Simulation summary

B2NP [P3m1, No. 156], under biaxial strain of +2% in the (10-10) plane by PET-OMAD-S (machine-learned potential) → volume per atom 9 Å³/atom
B2AsP [P-4m2, No. 115] by PET-OMat-S (machine-learned potential) → volume per atom 13 Å³/atom
Ga2NP [R3m, No. 160], +2% [1-100] uniaxial strain by GGA-PBEsol → volume per atom 16 Å³/atom
lithium copper titanium telluride (LiCu3TiTe4) [P-43m, No. 215] by GGA-PBEsol → volume per atom 24 Å³/atom